{"formula": "monoclinic PdTa₂Te₆", "sg": "C2/m", "case": "two-dimensional (2D) nanosheet, 1-layer", "xc": "rev-vdW-DF2", "average DOS within approximately ±0.2 eV of the Fermi level [states/eV per atom]": 0.261}
{"formula": "tetragonal SrNbIr (100) surface", "sg": "P4/nmm", "case": "9.1 Å thin film", "xc": "MS-PBEl", "average DOS within approximately ±0.2 eV of the Fermi level [states/eV per atom]": 1.142}
{"formula": "monoclinic Ta₃Nb₂VC₆ (010) surface", "sg": "C2/m", "case": "14.0 Å thin film", "xc": "hybrid DFT (HSE06)", "average DOS within approximately ±0.2 eV of the Fermi level [states/eV per atom]": 0.304}
{"formula": "monoclinic TaPt₂S₃Se₃", "sg": "Cm", "xc": "SCAN+rVV10", "average DOS within approximately ±0.2 eV of the Fermi level [states/eV per atom]": 0.465}
{"formula": "RhPt2Ge4", "sg": "C2/m", "case": "(010) surface, 8.4 Å film", "xc": "WC", "average DOS within approximately ±0.2 eV of the Fermi level [states/eV per atom]": 0.450}
{"formula": "tetragonal PtAl₄Ge", "sg": "P4/mmm", "xc": "hybrid DFT (HSE06)", "average DOS within approximately ±0.2 eV of the Fermi level [states/eV per atom]": 0.179}
{"formula": "TiNiSi-type MnNiGe (010) surface", "case": "3.6 Å thin film", "xc": "N12", "average DOS within approximately ±0.2 eV of the Fermi level [states/eV per atom]": 0.663, "spin polarization ratio near the Fermi energy [%]": -39.54, "maximum spin magnetic moment on a single atom [μB]": 3.630}
{"formula": "WMoGe4", "sg": "Cmmm", "case": "(010) surface, 4.1 Å film", "xc": "DFT (r2SCAN)", "average DOS within approximately ±0.2 eV of the Fermi level [states/eV per atom]": 1.080}
{"formula": "cubic MgZrPdZn", "sg": "F4̄3m", "xc": "HISS", "average DOS within approximately ±0.2 eV of the Fermi level [states/eV per atom]": 0.390, "average vF [10⁵ m/s]": 5.302}
{"formula": "tetragonal PdCo₂Ge₂ (100) surface", "sg": "P4/mbm", "case": "6.8 Å thin film", "xc": "DFT (LDA)", "average DOS within approximately ±0.2 eV of the Fermi level [states/eV per atom]": 0.946, "spin polarization ratio near the Fermi energy [%]": -40.37, "maximum spin magnetic moment on a single atom [μB]": 1.261}
{"formula": "hexagonal Mg₃Ir₂PtIn₃ (101̄0) surface", "sg": "P6̄2m", "case": "13.2 Å thin film", "xc": "vdW-DF-C09", "average DOS within approximately ±0.2 eV of the Fermi level [states/eV per atom]": 0.419}
{"formula": "Ti6PtTe2", "sg": "P-62m", "case": "(10-10) surface, 18.7 Å film", "xc": "v2-sregTM", "average DOS within approximately ±0.2 eV of the Fermi level [states/eV per atom]": 1.060}